kesterite-type Cu2ZnGeSe4 was studied in DFT-HSE06, where its mean electron mass equals 0.12 m_e. Within MS2, AuSnAs [R3m] is found to have a mean electron mass of 0.20 m_e. Within DFT-PBEsol, CuGaC4PN3 [R3m] (remark: doubtful) is found to have a mean electron mass of 2.13 m_e. Within r2SCAN+rVV10, C2BrNO [P-1] is found to have a mean electron mass of 4.44 m_e.